Calculated properties

[r2SCAN+rVV10] monoclinic Ba2TiO4, bismuth substitutional on barium (Bi_Ba) (8-fold site), substitution level 1/8: total magnetization of the cell = 1 μ_B, largest single-site spin moment (m_max) = 0.177 μ_B
[vdW-DF-C09] CaAg3Ga3 [P2_1/m], (001) facet, film thickness 8.9 Å: electronic DOS in a window of about ±0.2 eV centered on the Fermi energy = 0.402 states/eV per atom
[r2SCAN+rVV10] Pd3S4 [Fd-3m], neutral S-on-Pd antisite (6-fold site), 56-atom cell, S-rich: formation energy = 1.45 eV
[DFT-HSE06] TaAs [P63/mmc], (10-10) surface, 14.4 Å film: electronic DOS in a window of about ±0.2 eV centered on the Fermi energy = 0.485 states/eV per atom
[r2SCAN+rVV10] ordered HfS0.2Se1.6Te0.2 [Cm] (remark: doubtful): conduction-band effective mass = 0.50 m0
[DFT (LDA)] Ag2HgSiS2Se2 [C2], Te substituting for Se, 1 in 8: theoretical energy separation between the highest filled and lowest empty states = 0.117 eV
[r2SCAN+rVV10] SrMgLaIn [F-43m], (110) facet, film thickness 5.6 Å: work function = 2.75 eV
[r2SCAN+D3(BJ)-ATM] La4Cu4O4SSe3 [P4mm], neutral Cu vacancy, 32-atom cell, from the pure elements: formation energy = 0.23 eV
[DFT-HSE06] Rb2PdH4 [I4/mmm], cesium substitutional on rubidium (Cs_Rb), substitution level 1/8: theoretical widest gap in the density of states around E_F = 3.815 eV, theoretical energy separation between the highest filled and lowest empty states = 3.815 eV
[GAM] MnPt3O8 [R-3m] (remark: not the ground state): conduction-band effective mass = 2.93 m0
[PET-OMAD-S (machine-learned potential)] Mg3Y3CuSi2 [P-62m]: Hill shear modulus = 48.07 GPa, VRH-averaged elastic modulus E = 116.5 GPa, C11 = 122.3 GPa, C12 = 24.20 GPa, C13 = 52.50 GPa, C33 = 104.2 GPa
[r2SCAN+D3(BJ)] Pt3TeS3Se2 [P3m1], neutral tellurium vacancy (V_Te), calculated in a cell of 36 atoms: mean radial displacement of the defect's first coordination shell (positive outward) = -0.008 Å, maximum displacement of a host atom from its unrelaxed position = 0.115 Å
[optPBE-vdW] Hf3Te [I-4]: formation energy from the elements = -0.29 eV/atom
[WC] MgHfZn, (100) slab, ≈8 Å thick, Mg → Cd substitution at the outermost Mg sites: electronic DOS in a window of about ±0.2 eV centered on the Fermi energy = 0.723 states/eV per atom
[OFR2] Mg4Ag3In [P4/mmm], cadmium substitutional on indium (Cd_In), substitution level 1/4 (remark: doubtful): electronic DOS in a window of about ±0.4 eV centered on the Fermi energy = 0.261 states/eV per atom
[HSE06+D3(BJ)] ordered In0.875Ga0.125Se0.75S0.25 [P1], neutral indium vacancy (V_In) (site 4 of 7), calculated in a cell of 32 atoms: theoretical widest gap in the density of states around E_F = 1.228 eV, theoretical energy separation between the highest filled and lowest empty states = 0.000 eV
[DFT-r2SCAN] YGeS [P4/nmm], (101) facet, film thickness 13.7 Å: electronic DOS in a window of about ±0.2 eV centered on the Fermi energy = 0.176 states/eV per atom
[HSE12] ScPd5Ag2, (100) film, about 8 Å thick ({110} on the underlying tetragonal axes), with Au for the outermost Ag: work function = 4.71 eV
[DFT-HSE06] Sc2Pd5Au5 [C2/m], neutral Au vacancy (next to 2 Au, 8 Pd and 2 Sc), 36-atom cell: electronic DOS in a window of about ±0.4 eV centered on the Fermi energy = 0.258 states/eV per atom
[DFT-HSE06] Ca2AgSbS4 [P2/m]: lattice parameter a = 6.832 Å, cell parameter along the b axis = 4.000 Å, lattice parameter c = 6.939 Å, crystal density = 4.066 g/cm3, mean distance to the closest neighbouring atom = 2.783 Å, avg. distance from Sb to its 6 NNs = 2.765 Å
[PBEsol+DMFT] VPt2Pd6 [Fmmm], Ni substituting for Pt, 1 in 6: largest paramagnetic-state d-shell local moment at long times = 0.632 μ_B, instantaneous d-shell moment (maximum over sites) = 1.938 μ_B
[MS1] Sr2ScSbO6 [I4/m], neutral antimony antisite on the strontium site (Sb_Sr), 30-atom supercell, elemental reference states (remark: doubtful: it includes the strain energy of another functional's geometry): formation energy = 6.95 eV
[DFT-HSE06] La5Ir2O12 [C2/m], manganese substitutional on iridium (Mn_Ir), substitution level 1/4 (remark: doubtful: the cells may be in different spin or electronic states, so their differences needn't come from the stated change): ΔE_sub = -4.44 eV
[DFT-PBEsol] ordered In0.6Ga0.4N [Imm2], neutral indium vacancy (V_In) (site 1 of 2), 30-atom supercell, elemental reference states: formation energy = 6.24 eV